Calculated properties

1. displacement of H2O from [Fe(H2O)6]³⁺ by CH4N2O to form [Fe(CH4N2O)(H2O)5]³⁺ in aqueous solution, ligand, in any protonation state: urea: r2SCAN-D4/SMD//B3LYP-D4 with no outer waters (remark: the same calculation in ωB97M-V/SMD missed its lab check; the method's mean absolute error on like measurements is 8.8 log units) log10 of the binding constant at 25 °C 5.5
2. the aqueous equilibrium [In(H2O)6]³⁺ + C2H6O7P2²⁻ ⇌ [In(C2H6O7P2)(H2O)4]⁺ + 2 H2O, ligand, in any protonation state: 1-hydroxyethane-1,1-diphosphonate: ωB97M-V/C-PCM//B3LYP-D4 with no outer waters (remark: the same calculation in ωB97M-V/SMD missed its lab check) log10 of the binding constant at 25 °C 36.6
3. the aqueous equilibrium [Fe(H2O)6]³⁺ + NH2OH ⇌ [Fe(NH2OH)(H2O)5]³⁺ + H2O, ligand, in any protonation state: hydroxylamine: ωB97M-V/SMD//B3LYP-D4 with no outer waters (remark: this method missed its lab check; the method's mean absolute error on like measurements is 8.1 log units) log10 of the binding constant at 25 °C 7.6, standard Gibbs energy of reaction at 25 °C -43.6 kJ/mol
4. the aqueous equilibrium [Cu(H2O)4]⁺ + SO4²⁻ ⇌ [Cu(SO4)(H2O)3]⁻ + H2O, ligand, in any protonation state: sulfate: ωB97M-V/SMD//B3LYP-D4 with no outer waters (remark: this method missed its lab check; the method's mean absolute error on like measurements is 8.1 log units) log10 of the binding constant at 25 °C 6.6, standard Gibbs energy of reaction at 25 °C -37.7 kJ/mol
5. [LaF3(H2O)5](aq) + F⁻(aq) ⇌ [LaF4(H2O)3]⁻(aq) + 2 H2O: ωB97M-V/SMD//B3LYP-D4 with 12 explicit outer waters (remark: this method missed its lab check; the method's mean absolute error on like measurements is 1.8 log units) log10 of the binding constant at 25 °C -2.0, standard Gibbs energy of reaction at 25 °C 11.5 kJ/mol
6. solution-phase equilibrium C5H7O2⁻ + [Fe(H2O)6]²⁺ ⇌ [Fe(C5H7O2)(H2O)4]⁺ + 2 H2O (solvent: water), ligand, in any protonation state: acetylacetonate: PBE0-D3(BJ)/SMD//B3LYP-D4 with no outer waters (remark: the same calculation in ωB97M-V/SMD missed its lab check; the method's mean absolute error on like measurements is 8.8 log units) log10 of the binding constant at 25 °C 15.3
7. aqueous complexation reaction [Y(H2O)8]³⁺ + F⁻ = [YF(H2O)7]²⁺ + H2O: PBE0-D3(BJ)/SMD//B3LYP-D4 with 12 explicit outer waters (remark: the same calculation in ωB97M-V/SMD missed its lab check; the method's mean absolute error on like measurements is 2.2 log units) log10 of the binding constant at 25 °C 4.3
8. C4H4O4²⁻ binding to [Al(H2O)6]³⁺ in water to give [Al(C4H4O4)(H2O)5]⁺ with release of H2O, ligand, in any protonation state: succinate: ωB97M-V/SMD//B3LYP-D4 with no outer waters (remark: this method missed its lab check; the method's mean absolute error on like measurements is 8.1 log units) log10 of the binding constant at 25 °C 21.5, standard Gibbs energy of reaction at 25 °C -122.8 kJ/mol
9. [In(H2O)6]³⁺(aq) + H3SiO4⁻(aq) ⇌ [In(H3SiO4)(H2O)5]²⁺(aq) + H2O, ligand, in any protonation state: silicate: DLPNO-CCSD(T)/CBS//B3LYP-D4 plus ωB97M-V/SMD solvation with no outer waters (remark: the same calculation in ωB97M-V/SMD missed its lab check; the method's mean absolute error on like measurements is 9.5 log units) log10 of the binding constant at 25 °C 18.0
10. C7H4O3²⁻ binding to [In(H2O)6]³⁺ in water to give [In(C7H5O3)(OH)(H2O)4]⁺ with release of H2O, ligand, in any protonation state: salicylate: PBE0-D3(BJ)/SMD//B3LYP-D4 with 12 explicit outer waters (remark: the same calculation in ωB97M-V/SMD missed its lab check; the method's mean absolute error on like measurements is 2.2 log units) log10 of the binding constant at 25 °C 15.6
11. complexation equilibrium [Bi(HO2)2(H2O)4]⁺ + HO2⁻ ⇄ [Bi(HO2)2(H2O2)(OH)] + 3 H2O in water, ligand, in any protonation state: peroxide: ωB97M-V/SMD//B3LYP-D4 with no outer waters (remark: this method missed its lab check; the method's mean absolute error on like measurements is 8.1 log units) log10 of the binding constant at 25 °C 17.7, standard Gibbs energy of reaction at 25 °C -100.8 kJ/mol
12. the aqueous equilibrium [Au(H2O)4]³⁺ + C6H4N3⁻ ⇌ [Au(C6H5N3)(OH)(H2O)2]²⁺ + H2O, ligand, in any protonation state: benzotriazole: PBE0-D3(BJ)/SMD//B3LYP-D4 with no outer waters (remark: the same calculation in ωB97M-V/SMD missed its lab check; the method's mean absolute error on like measurements is 8.8 log units) log10 of the binding constant at 25 °C 44.8
13. the aqueous equilibrium [Co(H2O)6]²⁺ + C2H3N3 ⇌ [Co(C2H3N3)(H2O)5]²⁺ + H2O, ligand, in any protonation state: 1,2,3-triazole: ωB97M-V/SMD//B3LYP-D4 with no outer waters (remark: this method missed its lab check; the method's mean absolute error on like measurements is 8.1 log units) log10 of the binding constant at 25 °C 0.5, standard Gibbs energy of reaction at 25 °C -2.6 kJ/mol
14. aqueous complexation reaction [Ga(H2O)6]³⁺ + Cl⁻ = [GaCl(H2O)5]²⁺ + H2O: ωB97M-V/SMD//B3LYP-D4 with 12 explicit outer waters (remark: this method missed its lab check; the method's mean absolute error on like measurements is 1.8 log units) log10 of the binding constant at 25 °C -3.6, standard Gibbs energy of reaction at 25 °C 20.3 kJ/mol
15. substitution of Br⁻ for H2O in [AuBr2(H2O)2]⁺ to form [AuBr3(H2O)] in aqueous solution: r2SCAN-D4/SMD//B3LYP-D4 with 12 explicit outer waters (remark: the same calculation in ωB97M-V/SMD missed its lab check; the method's mean absolute error on like measurements is 1.9 log units) log10 of the binding constant at 25 °C 4.4
16. [Fe(H2O)6]²⁺ + C4H4O6²⁻ = [Fe(C4H4O6)(H2O)3] + 3 H2O (aqueous), ligand, in any protonation state: L-tartrate: ωB97M-V/SMD//B3LYP-D4 with no outer waters (remark: this method missed its lab check; the method's mean absolute error on like measurements is 8.1 log units) log10 of the binding constant at 25 °C 10.2, standard Gibbs energy of reaction at 25 °C -58.1 kJ/mol